Calculations on Mg3CdTa2Pd18 (#107) with MACE-MPA-0 (machine-learned potential) yield a B_0 of 141 GPa.
With AM05, we obtain for LaCN2Cl (#11) a ΔH_f of -1.40 eV/atom.
Calculations on a (001) surface slab of CaPdIn2 (thickness ~8 Å, Al replacing the outermost In atoms) with r2SCAN meta-GGA (remark: doubtful) yield a DOS within ~0.2 eV of E_F of 0.503 states/eV per atom.
Calculations on Mo3GeSi5 (#44) with DFT-LDA (remark: doubtful: it includes the strain energy of another functional's geometry) yield a ΔH_f of -0.51 eV/atom.
Calculations on Bi incorporated on the Zr sublattice (Bi_{Zr}) in ZrV2O7 (zirconium vanadate) (#205) (on 1 of 4 sublattice sites) with DFT (PBEsol) (remark: doubtful: the moment doesn't fit the electron count, so bands are partly filled on this k-mesh) yield a total spin magnetic moment of the cell of 0.739 μ_B and a max. atomic spin moment m_s of 0.113 μ_B.
With DFT (PBEsol), we obtain for CdBe2HgTe4 (#82) a ΔH_f of -0.29 eV/atom.
Calculations on Fr4K2I3Cl3 (#164) with PET-MAD-S 1.6 (machine-learned potential) yield an elastic stiffness coefficient c44 of 8.33 GPa, a maximum phonon frequency at Γ (simulation cell) of 135.0 cm^-1, a mixing enthalpy with respect to P-3m1 Fr2KI3 and P-3m1 Fr2KCl3 of 11.07 meV/atom, a VRH Poisson's ratio of 0.309, a polycrystalline longitudinal elastic wave velocity v_l of 2.171 km/s and a v_t (polycrystal) of 1.142 km/s.
With HSE06 hybrid DFT, we obtain for a (010) slab of Co2Hf3Ge4 (#12) (slab thickness = 6.0 Å) (remark: doubtful: it includes the strain energy of another functional's geometry) an E_surf of 1.30 J m-2.
Calculations on a neutral missing Ba atom (v_{Ba}) in NaBaIrH6 (#216) (72-atom supercell) with DFT-LDA yield a total spin magnetic moment of the cell of 2 μ_B and a max. atomic spin moment m_s of 0.193 μ_B.
With TASK, we obtain for a (10-10) slab of AuCoS2 (#166) (slab thickness = 5.7 Å) an electron work function of 5.06 eV.
With DFT (PBEsol), we obtain for a (100) slab of Ta5W (#65) (slab thickness = 13.8 Å) a DOS within ~0.2 eV of E_F of 1.204 states/eV per atom.
Calculations on a (100) slab of Hf2NiSi2 (#127) (slab thickness = 12.3 Å) with mBEEF (remark: doubtful: it includes the strain energy of another functional's geometry) yield an E_surf of 2.18 J m-2.
With r²SCAN+rVV10, we obtain for RuAl12 (Im-3) a DOS within ~0.4 eV of E_F of 0.256 states/eV per atom.
With DFT-LDA, we obtain for TaCo5 (Cmmm) a DOS within ~0.2 eV of E_F of 1.156 states/eV per atom, a spin polarization around the Fermi energy of -36.68 % and a max. atomic spin moment m_s of 1.150 μ_B.
With r2SCAN meta-GGA, we obtain for Sc3Sn (Pm-3m) a DOS within ~0.4 eV of E_F of 1.551 states/eV per atom, a Voigt–Reuss–Hill shear modulus of 29.67 GPa, a Hill-averaged Young's modulus of 77.60 GPa, an elastic stiffness coefficient c11 of 91.70 GPa, an elastic stiffness coefficient c12 of 55.04 GPa and an elastic stiffness coefficient c44 of 40.98 GPa.
Calculations on Co substituting for Fe in BaFeO3 (Pm-3m) (25% Co) with BEEF-vdW yield a DOS within ~0.4 eV of E_F of 0.331 states/eV per atom, a spin polarization around the Fermi energy of -35.24 %, a total spin magnetic moment of the cell of 12.43 μ_B and a max. atomic spin moment m_s of 2.728 μ_B.
Calculations on S substituting for Se in a sheet of Mg2SeI2 (1 in 7) with r2SCAN meta-GGA yield an ionisation energy of 6.46 eV.
Calculations on a sheet of HfSn3S5Se3 (Pm) (2 layers) with HISS yield an average electron effective mass of 0.31 m₀.
Calculations on a (001) slab of Au6Ag5Ge (#71) (slab thickness = 18.3 Å) with SG4 yield an electron work function of 4.50 eV.
With HSE06 hybrid DFT, we obtain for Te incorporated on the Br sublattice (Te_{Br}) (next to 5 Cs and 1 Rb) in Cs3RbBr4 (#65) (on 1 of 16 sublattice sites) (remark: doubtful: two programs disagree under PBEsol) a max. atomic spin moment m_s of 0.795 μ_B.
With vdW-DF-cx, we obtain for a (110) slab of YAlC (#63) (slab thickness = 16.2 Å) a calculated bandgap of 0.00 eV.
With r2SCAN meta-GGA, we obtain for Zn incorporated on the Al sublattice (Zn_{Al}) in Y3AlN (#221) (on 1 of 7 sublattice sites) a DOS within ~0.4 eV of E_F of 0.365 states/eV per atom.
With HSE06 hybrid DFT, we obtain for a (100) surface slab of Ba2In3Bi2 (thickness: approx. 12 Å, indexing: ordered cell, substitution: Sb for outermost Bi) (remark: doubtful: this k-mesh is coarse for a metal) an electron work function of 3.36 eV.
Calculations on TiSi2C3 (#8) with HSE06 hybrid DFT yield a calculated largest energy gap near the Fermi level of 2.380 eV and a calculated HOMO-LUMO energy gap ΔE_HL of 2.380 eV.